Simulation summary

Calculations on the F–H complex (F_O–Hᵢ) in low quartz (SiO₂) (charge -1, spin 1/2, about C1 symmetry, nucleus: Si with 1 H at 1.63 Å, 3 O at 1.67 to 1.71 Å, 1 F at 1.68 Å and 1 Si at 2.58 Å, 2.58 Å from the atom with the most spin) with r2SCAN on HSE06 geometries (remark: this charge is never the stable one; the isotropic part lacks core polarization) yield an isotropic HFCC of ²⁹Si of 21.4 MHz and an anisotropic ²⁹Si hyperfine constant b (A∥ = a + 2b) of -9.12 MHz.

With PBEsol on HSE06 geometries, we obtain for the vacancy–H complex (V_Si–Hᵢ) in c-Si (charge 0, spin 1/2, about Cs symmetry, nucleus: Si with 4 Si at 2.34 to 2.38 Å, 5.95 Å from the atom with the most spin, mean of 2 alike) (remark: the isotropic part lacks core polarization) an isotropic HFCC of ²⁹Si of -13.7 MHz and an anisotropic ²⁹Si hyperfine constant b (A∥ = a + 2b) of -3.25 MHz.

Calculations on a carbon divacancy (V_C–V_C) in 4H-SiC (4H polytype, charge -1, spin 1/2, on the quasi-cubic site of C and the quasi-cubic site of C, about C1 symmetry, nucleus: Si with 2 C at 2.14 to 2.16 Å and 3 Si at 2.33 to 2.45 Å, 3.91 Å from the atom with the most spin) with HSE06 (remark: the isotropic part lacks core polarization) yield an isotropic HFCC of ²⁹Si of -68.1 MHz and an anisotropic ²⁹Si hyperfine constant b (A∥ = a + 2b) of -1.14 MHz.

With DD-PBE0 on HSE06 geometries, we obtain for the vacancy–H complex (V_N–Hᵢ) in beta-Si₃N₄ [#176] (charge -3, spin 1/2, on the N site with 3 Si at a mean 1.74 Å, about Cs symmetry, nucleus: Si with 4 N at 1.71 to 1.75 Å, 5.01 Å from the atom with the most spin, mean of 2 alike) (remark: the isotropic part lacks core polarization) an isotropic HFCC of ²⁹Si of -60.5 MHz and an anisotropic ²⁹Si hyperfine constant b (A∥ = a + 2b) of -2.57 MHz.